boron monoselenide, atomically thin sheet, bilayer, 180° twist, Se on top of Se | HSE06+D3 | calculated smallest direct gap: 4.059 eV | binding energy of the two layers: 0.171 J/m²